Calculated properties

We ran PET-OMat-S (machine-learned potential) on SrPH (space group R3m, rhombohedral) and found that its elastic stiffness coefficient c$_{44}$ is 28.52 GPa, its ν (Hill average) is 0.251, its isotropic aggregate V$_{P}$ is 4.460 km s⁻¹, its transverse acoustic velocity v$_{T}$ in polycrystalline form is 2.571 km s⁻¹ and its θ$_{D}$ from the mean sound velocity is 307.9 K. We ran MACE-MPA-0 (machine-learned potential) on Al$_{2}$SrO$_{4}$ (space group Pnma, orthorhombic) (remark: without LO-TO splitting) and found that its highest-frequency Γ mode without LO–TO splitting is 737 cm⁻¹. We ran r2SCAN meta-GGA on BeCdZn2O4 (space group R3m) and found that its calculated E$_{gap}$ is 0.88 eV. When AlSb (space group F-43m) is calculated with DD-RSH-CAM, the calculated E$_{gap}$ is 1.70 eV. As measured, AlSb (F-43m) has a band gap of 1.6 eV (300 K). We ran PET-MAD-S 1.6 (machine-learned potential) on Zn$_{4}$HgMg$_{3}$S$_{8}$ (space group P3m1, trigonal) and found that its elastic stiffness coefficient c$_{44}$ is 19.77 GPa, its ν (Hill average) is 0.336, its isotropic aggregate V$_{P}$ is 5.035 km s⁻¹, its transverse acoustic velocity v$_{T}$ in polycrystalline form is 2.500 km s⁻¹ and its θ$_{D}$ from the mean sound velocity is 300.3 K. We ran HSE06 hybrid DFT on Sn$_{2}$Co (space group Fm$\bar{3}$m, cubic) (ε$_{biax}$ = +0.5% in the (001) plane) (remark: without LO-TO splitting) and found that its highest-frequency Γ mode without LO–TO splitting is 192 cm⁻¹. When BiSF (space group P3m1, trigonal) is calculated with r2SCAN+D3(BJ) (remark: without LO-TO splitting), the highest-frequency Γ mode without LO–TO splitting is 290 cm⁻¹. We ran GGA-PBEsol on Cu2InGaO4 (space group C2/m) and found that its frequency of the lowest Γ-point optical mode (negative values denote imaginary frequencies) is 94.22 cm⁻¹.